Calculated properties

Formula; System; Theory; Remark; Result
amorphous SiO2 surface bearing 4.1 OH groups per nm²; "reaction O-H* + Y(MeCp)3 → O-Y(MeCp)2* + MeCpH (Y(MeCp)3 = tris(methylcyclopentadienyl)yttrium) at a full inhibitor layer of (dimethylamino)trimethylsilane (bound by SiMe3(NMe2) + H* → SiC3H9* + C2H7N; 2.8 per nm²), cell footprint 1.45 nm², gas pressure set to 10 Pa"; transition-state theory on HSE06-D3(BJ)//r2SCAN+rVV10; "not checked against measurements; a product has no bond to the surface, and might desorb; a spectator ligand has slipped on or left its metal; one patch of a glass that a learned potential made; other bonds change too; the slab has a lower form; with estimated vibrations"; "log10 of the net rate per site in s⁻¹ at 150 °C, ignoring competing reactions -33.8; log10 of the net rate per site in s⁻¹ at 250 °C, ignoring competing reactions -27.8; log10 of the net rate per site in s⁻¹ at 350 °C, ignoring competing reactions -23.8"
clean a-Al2O3 surface; reaction Ru(dmbd)(CO)3 → Ru(dmbd)(CO)2* + CO (Ru(dmbd)(CO)3 = tricarbonyl(2,3-dimethylbutadiene)ruthenium), slab cell with a surface area of 1.11 nm²; HSE06-D3(BJ)//r2SCAN+rVV10; "r2SCAN+rVV10 missed its lab check on barriers; one patch of a glass that a learned potential made"; "energy barrier with respect to the adsorbed state 1.28 eV; transition-state energy relative to the separated reactants 0.04 eV"
m-ZrO2(-111), hydroxylated with 4.5 μ2-OH per nm², bearing the product of O-H* + MoOCl4 → O-MoOCl3* + HCl; reaction MoOCl3* + H2 → MoHCl3(OH)*, slab cell with a surface area of 1.33 nm²; r2SCAN+rVV10; -; "newly formed H-O bond length in the product 0.96 angstrom; newly formed Mo-H bond length in the product 1.66 angstrom"
W(110) (clean surface); "MoCl5 adsorbed on a full inhibitor layer of 1-octanethiol (bound by OctSH → C8H17S* + ½ H2; 6.1 per nm²), slab cell with a surface area of 1.48 nm²"; optB88-vdW//r2SCAN+rVV10; "not checked against measurements; the adsorbed precursor is ionized, so this holds only at about one per cell"; molecular ΔE_ads (negative for binding) -0.94 eV
Cu(111) (clean surface); "reaction HfCpCl3 → Hf(C5H5)Cl2* + Cl* (HfCpCl3 = trichloro(cyclopentadienyl)hafnium) at a full inhibitor layer of acetic acid (bound by AcOH → C2H3O2* + ½ H2; 6.7 per nm²), cell footprint 1.48 nm², gas pressure set to 10 Pa"; transition-state theory on rev-vdW-DF2//r2SCAN+rVV10; "not checked against measurements; an unconfirmed saddle; the inhibitors move aside, over an unknown barrier; with estimated vibrations"; log10 of the rate constant from the adsorbed state in s⁻¹ at 250 °C 1.7
amorphous Ta2O5 with 4.7 OH per nm², carrying the product of O-H* + MoOF4 → O-MoOF3* + HF; reaction MoOF3* + H2 → MoHOF2* + HF, slab cell with a surface area of 1.27 nm²; optB88-vdW//r2SCAN+rVV10; "not checked against measurements; an unconfirmed saddle; one patch of a glass that a learned potential made; the precursor's own reaction is doubtful; the slab has a lower form"; "energy barrier with respect to the adsorbed state 1.29 eV; transition-state energy relative to the separated reactants 1.20 eV"
Ru(0001) (clean surface); "reaction Si(NCO)4 → Si(NCO)3* + NCO* at a full inhibitor layer of (dimethylamino)trimethylsilane (bound by SiMe3(NMe2) → SiC5H14N* + ½ H2; 1.9 per nm²), less one molecule per cell,, cell footprint 1.57 nm², gas pressure set to 10 Pa"; transition-state theory on rev-vdW-DF2//r2SCAN+rVV10; "not checked against measurements; an unconfirmed saddle; with estimated vibrations"; "Arrhenius activation energy of the reaction from the adsorbed state at 250 °C 1.55 eV; log10 of the rate constant from the adsorbed state in s⁻¹ at 250 °C -1.9; log kb (base 10, backward reaction, s⁻¹) at 250 °C 7.7; log10 of the forward turnover frequency in s⁻¹ at 250 °C, neglecting the reverse reaction -1.9"
clean a-HfO2 surface; methoxo(methyl)bis(methylcyclopentadienyl)hafnium adsorbed, slab cell with a surface area of 1.19 nm²; r2SCAN+rVV10; "crowded by its periodic images; one patch of a glass that a learned potential made; the adsorbed molecule has a nearly broken bond"; molecular ΔE_ads (negative for binding) -2.87 eV
non-crystalline Si3N4 with areal densities of 4.3 F and 4.3 NH per square nanometre; bis(cyclopentadienyl)ruthenium adsorbed, slab cell with a surface area of 1.16 nm²; transition-state theory on optB88-vdW//r2SCAN+rVV10; "not checked against measurements; one patch of a glass that a learned potential made; the slab has a lower form"; "Arrhenius Ea for molecular desorption at 250 °C 0.66 eV; 150 °C rate constant for desorption as the intact molecule, as log10(k/s⁻¹) 8.5; 250 °C rate constant for desorption as the intact molecule, as log10(k/s⁻¹) 10.0; 350 °C rate constant for desorption as the intact molecule, as log10(k/s⁻¹) 11.0; 450 °C rate constant for desorption as the intact molecule, as log10(k/s⁻¹) 11.8"
Pt(111) (clean surface); "MoO2Cl2 adsorbed on a full inhibitor layer of pyridine (bound by pyridine → C5H4N* + ½ H2; 4.2 per nm²), slab cell with a surface area of 1.67 nm²"; transition-state theory on r2SCAN+rVV10; "not checked against measurements; the adsorbed precursor is ionized, so this holds only at about one per cell; with estimated vibrations"; "Arrhenius Ea for molecular desorption at 400 °C 0.83 eV; base-10 logarithm of the Arrhenius A factor for non-dissociative desorption in s⁻¹ at 400 °C 16.4; 250 °C rate constant for desorption as the intact molecule, as log10(k/s⁻¹) 8.4; 400 °C rate constant for desorption as the intact molecule, as log10(k/s⁻¹) 10.2; 550 °C rate constant for desorption as the intact molecule, as log10(k/s⁻¹) 11.3"
Mo(110) (clean surface); "reaction MoO2Cl2 → MoO2Cl2* (between the inhibitors) at a full inhibitor layer of 1-octanethiol (bound by OctSH → C8H17S* + ½ H2; 5.9 per nm²), less one molecule per cell,, cell footprint 1.54 nm², gas pressure set to 10 Pa"; transition-state theory on rev-vdW-DF2//r2SCAN+rVV10; "not checked against measurements; from a constrained structure, not a true saddle; the reference layer relaxed to a lower form; the top may be a constrained point on the way into the layer; with estimated vibrations"; "log10 of the net rate per site in s⁻¹ at 250 °C, ignoring competing reactions -0.9; log10 of the net rate per site in s⁻¹ at 400 °C, ignoring competing reactions -0.8; log10 of the net rate per site in s⁻¹ at 550 °C, ignoring competing reactions -0.7"
amorphous MoO3 slab with a surface OH density of 4.1 per nm², modeling the native oxide on molybdenum; "reaction C4H9S* + H2O → BuSH + OH* at a full inhibitor layer of butanethiol (bound by BuSH + OH* → C4H9S* + H2O; 4.1 per nm²), slab cell with a surface area of 1.46 nm²"; HSE06-D3(BJ)//r2SCAN+rVV10; "r2SCAN+rVV10 missed its lab check on layers' densities and losses; from a constrained structure, not a true saddle; one patch of a glass that a learned potential made"; "energy barrier with respect to the adsorbed state 2.11 eV; transition-state energy relative to the separated reactants 1.34 eV"
bare c-TaN(100) (distorted); inhibitor layer of trimethoxy(propyl)silane (bound by Si(nPr)(OMe)3 → SiC6H15O3* + ½ H2), slab cell with a surface area of 1.54 nm²; r2SCAN+rVV10; "this method missed its lab check on layers' densities and losses; its electronic state is in doubt"; number of molecules per unit area at saturation (until sites run out or further molecules gain over 1.8 eV less than the first) 1.3 molecules per nm²
uncovered Cu(111) compared with OH/NH-terminated β-Si3N4(0001) (6.0 and 6.0 per nm² respectively); initial uptake of bis(cyclopentadienyl)dimethylhafnium with no inhibitor, precursor pressure at the surface 10 Pa; transition-state theory on rev-vdW-DF2//r2SCAN+rVV10 (no better than guessing on published processes); "this method missed its lab check on sticking probabilities; first steps on ideal surfaces, not a film's selectivity; the limits are for a further step that takes 1 s or no time; the slab has a lower form; this approach missed its lab check on selectivity; uptake on Cu(111) may be too high"; "lower limit of log10(uptake rate on Cu(111) / uptake rate on hydroxylated Si3N4) at 150 °C -7.1; lower limit of log10(uptake rate on Cu(111) / uptake rate on hydroxylated Si3N4) at 250 °C -5.5; lower limit of log10(uptake rate on Cu(111) / uptake rate on hydroxylated Si3N4) at 350 °C -4.4; upper bound on log₁₀(r_Cu(111)/r_Si3N4) for hydroxylated Si3N4 at 150 °C -3.4; upper bound on log₁₀(r_Cu(111)/r_Si3N4) for hydroxylated Si3N4 at 250 °C -2.8; upper bound on log₁₀(r_Cu(111)/r_Si3N4) for hydroxylated Si3N4 at 350 °C -2.3"
bare TiN(100) surface; "reaction Mo(CO)6 → Mo(CO)5* + CO* at a full inhibitor layer of pivalic acid (bound by tBuCOOH → C5H9O2* + ½ H2; 3.9 per nm²), less one molecule per cell,, slab cell with a surface area of 1.78 nm²"; r2SCAN+rVV10; not checked against measurements; "transition-state energy relative to the separated reactants 2.20 eV; ΔE‡ shift of the TS level by the inhibitor (inhibited − uninhibited, best site on each) 3.29 eV"
Ge(100)-(2×1), with one H on each dimer atom; reaction Ge-H* + MoOCl4 → Ge-(MoOCl4·H)*, 1.28 nm² cell, gas at 10 Pa; transition-state theory on HSE06-D3(BJ)//r2SCAN+rVV10; "r2SCAN+rVV10 missed its lab check on sticking probabilities; a higher saddle may lie on the way; an electron probably moves on adsorption; its electronic state is in doubt; with estimated vibrations"; log10 of the rate constant from the adsorbed state in s⁻¹ at 250 °C 1.5
bare TiSi2(001) in the C54 phase; reaction Hf(MeCp)2Me2 → Hf(MeCp)2Me* + Me* (Hf(MeCp)2Me2 = dimethylbis(methylcyclopentadienyl)hafnium), cell footprint 1.57 nm², gas pressure set to 10 Pa; transition-state theory on optB88-vdW//r2SCAN+rVV10; "r2SCAN+rVV10 missed its lab check on sticking probabilities; its electronic state is in doubt; other bonds change too; the saddle may be that of another motion; the slab has a lower form"; log kb (base 10, backward reaction, s⁻¹) at 250 °C 4.6
amorphous TiO2 with 4.1 OH per nm², carrying the product of O-H* + Ru(cymene)(chd) → O-Ru(cymene)(chd·H)*; reaction Ru(cymene)(chd·H)* + H2 → RuH(cymene)(chd·H)* + H* (with that H on an atom that held the fragment, and then RuC16H24 leaves to the gas), 1.46 nm² cell; rev-vdW-DF2//r2SCAN+rVV10; "not checked against measurements; a lower path may exist; one patch of a glass that a learned potential made"; "energy barrier with respect to the adsorbed state 1.17 eV; transition-state energy relative to the separated reactants 1.08 eV"
hydrogen-passivated Si0.5Ge0.5(100)-(2×1) surface with a single H on every dimer atom; reaction Ge-H* + SiH3Cl → Ge-SiH3* + HCl, cell footprint 1.22 nm², gas pressure set to 10 Pa; transition-state theory on r2SCAN+rVV10; "this method missed its lab check on sticking probabilities; one random arrangement of the alloy; with estimated vibrations"; "log10 of the attempt frequency for reaction from the adsorbed state in s⁻¹ at 250 °C 12.8; log10 of the rate constant from the adsorbed state in s⁻¹ at 250 °C -3.3"
amorphous WO3 surface bearing 4.1 OH groups per square nanometer, a model of the native oxide on W metal; "reaction O-H* + Ru(EtCp)2 → O-Ru(EtCp)* + EtCpH (Ru(EtCp)2 = bis(ethylcyclopentadienyl)ruthenium) at a full inhibitor layer of 3-hexyne (bound by hexyne + H* → C6H11*; 2.7 per nm²), less one molecule per cell,, slab cell with a surface area of 1.46 nm²"; HSE06-D3(BJ)//r2SCAN+rVV10; "not checked against measurements; from a constrained structure, not a true saddle; one patch of a glass that a learned potential made"; "transition-state energy relative to the separated reactants 1.09 eV; energy barrier with respect to the adsorbed state 2.11 eV; ΔE‡ shift of the TS level by the inhibitor (inhibited − uninhibited, best site on each) 1.22 eV"
Rh(111) (clean surface); "reaction MoO2Cl2 → MoO2Cl* + Cl* at a full inhibitor layer of butanethiol (bound by BuSH → C4H9S* + ½ H2; 7.0 per nm²), slab cell with a surface area of 0.99 nm²"; rev-vdW-DF2//r2SCAN+rVV10; "not checked against measurements; a product has no bond to the surface, and might desorb; includes a rearrangement of the surface; its electronic state is in doubt; r2SCAN+rVV10's magnetism here may be an artefact; the inhibitors move aside, over an unknown barrier"; ΔEr for forming the adsorbed products from the non-interacting reactants 0.07 eV